First-principles data

1. triclinic CsAlTi₂O₆ (space group P1̄): r2SCAN+rVV10 density 4.20 g/cm³, cohesive energy 6.34 eV/atom
2. tetragonal TlCu₂Se₂ (space group I4/mmm): r2SCAN+rVV10 density 7.86 g/cm³, energy above competing phases -48 meV/atom, cohesive energy 3.52 eV/atom, states at Fermi level 0.43 per eV per atom
3. cubic Ra₂LaBiO₆ (space group Fm3̄m): r²SCAN density 8.42 g/cm³, energy above competing phases -95 meV/atom, cohesive energy 5.16 eV/atom
4. orthorhombic Tb₃NbO₇ (space group Amm2): PBE density 7.47 g/cm³, energy above competing phases 36 meV/atom
5. hexagonal Ti₅ZnSb₃ (space group P6₃/mcm): PBEsol density 7.17 g/cm³, states at Fermi level 0.53 per eV per atom
6. orthorhombic U₂TeSe₂ (space group Pnma): r2SCAN+rVV10 density 9.19 g/cm³, energy above competing phases 1 meV/atom, cohesive energy 5.45 eV/atom, states at Fermi level 0.32 per eV per atom
7. monoclinic Sr₂MnFeO₆ (space group C2/m): r²SCAN density 5.37 g/cm³, energy above competing phases 12 meV/atom, cohesive energy 5.30 eV/atom
8. monoclinic VBO₃ (space group C2/c): PBE density 4.47 g/cm³, energy above competing phases 67 meV/atom, cohesive energy 6.46 eV/atom, states at Fermi level 0.30 per eV per atom
9. rhombohedral La₂SCl₂ (space group R3̄m): r2SCAN+rVV10 density 4.55 g/cm³, energy above competing phases 8 meV/atom, cohesive energy 5.35 eV/atom, states at Fermi level 0.37 per eV per atom
10. GaBr3 (space group I222): r2SCAN+D4 density 3.92 g/cm³, energy above competing phases 15 meV/atom; vs experimental value: GaBr3 (orthorhombic): density = 3.69 g/cm³ (298 K)
11. monoclinic Na₃Ni₃MnO₈ (space group C2/m): r2SCAN+U density 4.54 g/cm³, energy above competing phases 11 meV/atom
12. CaCd2P2 (space group P-3m1): r²SCAN density 4.84 g/cm³, energy above competing phases -102 meV/atom, cohesive energy 2.92 eV/atom; vs experimental value: density = 4.87 g/cm³ (CaAl2Si2 type, X-ray density, X-ray diffraction)